First-principles data

SnSi₁₀C (Pm), Ga_Si (site 10 of 10), 1-in-40 replacement | MACE-MPA-0 (machine-learned potential) | substitution energy E_sub 0.40 eV
ordered ReS₀.₅Se₁.₅ (P1̄), P_Se (site 2 of 3), 1-in-18 replacement | HSE06+D3(BJ) (remark: doubtful: it includes the strain energy of another functional's geometry) | substitution energy E_sub 1.31 eV
K2Te5 (C2/m), As substituting for Te (4-fold site), 1 in 20 | DFT (PBEsol) (remark: doubtful) | substitution energy E_sub 0.77 eV
Ba2Cu4SnGe3 (C222), Sb substituting for Ge (4-fold site), 1 in 9 | r²SCAN+SOC (remark: doubtful: it includes the strain energy of another functional's geometry) | substitution energy E_sub -0.40 eV
LuScHfO₅ (Cmc2₁), Cl_O (site 2 of 5), 1-in-20 replacement | optPBE-vdW (remark: doubtful: it includes the strain energy of another functional's geometry) | substitution energy E_sub 4.82 eV
L12 Pt₃In (Pm3̄m), Ca_In, 1-in-8 replacement | DFT (PBEsol) (remark: doubtful) | substitution energy E_sub -0.69 eV
Tl₂PdCl₃Br (Amm2), Zn_Tl, 1-in-8 replacement | PET-OMAD-S (machine-learned potential) | substitution energy E_sub 1.12 eV
CaRuPd₂Ga₄ (R3̄m), Hf_Ca, 1-in-4 replacement | r2SCAN meta-GGA | substitution energy E_sub 1.01 eV
CrB-type TaB, vanadium on the tantalum site, 1-in-14 replacement | BEEF-vdW (remark: doubtful: it includes the strain energy of another functional's geometry) | substitution energy E_sub 0.26 eV
Mg₂Pt₉Ag (P4/mmm), Cu_Mg, 1-in-4 replacement | vdW-DF-C09 (remark: doubtful: it includes the strain energy of another functional's geometry) | substitution energy E_sub 1.99 eV
ordered Cd₀.₂Hg₀.₄Zn₀.₄Te (P1), Sn_Zn (site 2 of 2), 1-in-6 replacement | BLYP (remark: doubtful: it includes the strain energy of another functional's geometry) | substitution energy E_sub 0.83 eV
antiperovskite Ce₃AlC, Sn_Al, 1-in-8 replacement | MS0 (remark: doubtful: it includes the strain energy of another functional's geometry) | substitution energy E_sub -1.47 eV
Fe2CoGe (F-43m), Mo substituting for Co, 1 in 8 | DFT (PBEsol) | substitution energy E_sub 0.94 eV
CuCo₂Te₄ (I4₁/amd), Sb_Te, 1-in-16 replacement | OFR2 (remark: doubtful: it includes the strain energy of another functional's geometry) | substitution energy E_sub 0.42 eV
NbSeO₅ (P1), Sc_Nb (6-fold site), 1-in-4 replacement | rev-vdW-DF2 (remark: doubtful: it includes the strain energy of another functional's geometry) | substitution energy E_sub -0.15 eV
SrIn₂SnO₆ (R3), Sb_Sn, 1-in-4 replacement | HSE06 hybrid DFT (remark: doubtful: it includes the strain energy of another functional's geometry) | substitution energy E_sub 1.53 eV
HfSn₃S₈ (Pm), Nb_Sn (site 2 of 3), 1-in-6 replacement | DFT-LDA (remark: doubtful: it includes the strain energy of another functional's geometry) | substitution energy E_sub -2.23 eV
In₇As₂Sb₅ (P1), Cd_In (site 1 of 7), 1-in-14 replacement | HSE06 hybrid DFT | substitution energy E_sub 0.76 eV
Sc₂C (P3̄m1), Li_Sc, 1-in-18 replacement | vdW-DF2 | substitution energy E_sub 0.96 eV
Nb₂CuZn₃ (P6₃/mmc), Li_Zn, 1-in-18 replacement | HSE06 hybrid DFT | substitution energy E_sub 1.02 eV
Ti₂GaC MAX phase, Li_Ga, 1-in-8 replacement | r²SCAN+SOC | substitution energy E_sub 2.01 eV
Ca₃Au₉Sn₂ (C2/m), Sc_Ca (18-fold site), 1-in-6 replacement | MACE-MPA-0 (machine-learned potential) | substitution energy E_sub -0.09 eV
ordered Mg₀.₅Zn₁.₅SnO₄ (C2/m), S_O (next to 1 Mg, 2 Sn and 1 Zn), 1-in-16 replacement | DFT (PBEsol) | substitution energy E_sub 3.07 eV
MgFe2 (Fd-3m), Cu substituting for Mg, 1 in 8 | SevenNet-l3i5 (machine-learned potential) | substitution energy E_sub 0.17 eV
LN-type ZnSnO₃, Ta_Zn, 1-in-8 replacement | DFT (PBEsol) | substitution energy E_sub -0.81 eV
Al₃B₂P₅ (R3m), Pb_Al (site 2 of 3), 1-in-9 replacement | DFT (PBEsol) | substitution energy E_sub 2.98 eV
La₆GeSe₅ (C2/m), S_Se (site 3 of 3), 1-in-15 replacement | SevenNet-0 (machine-learned potential) | substitution energy E_sub -0.27 eV
Fe₁₁Si₅ (Pm3̄m), Sb_Fe (next to 8 Fe), 1-in-22 replacement | r2SCAN meta-GGA (remark: doubtful: it includes the strain energy of another functional's geometry) | substitution energy E_sub 2.56 eV
BaSi₄O₉ (P6̄c2), Rh_Si (4-fold site), 1-in-8 replacement | r2SCAN meta-GGA | substitution energy E_sub 8.58 eV
Y5Sn3 (P63/mcm), Sr substituting for Y (15-fold site), 1 in 20 | HSE06 hybrid DFT (remark: doubtful: it includes the strain energy of another functional's geometry) | substitution energy E_sub 0.77 eV
ordered Sn₀.₁₂₅Ge₀.₂₅Si₀.₆₂₅ (Pm), Ga_Ge (next to 3 Si and 1 Sn), 1-in-8 replacement | HSE06 hybrid DFT (remark: doubtful: it includes the strain energy of another functional's geometry) | substitution energy E_sub 0.61 eV
hexagonal Y₃Ge₅ (P6̄2c), Ca_Y, 1-in-12 replacement | r2SCAN meta-GGA (remark: doubtful) | substitution energy E_sub 0.81 eV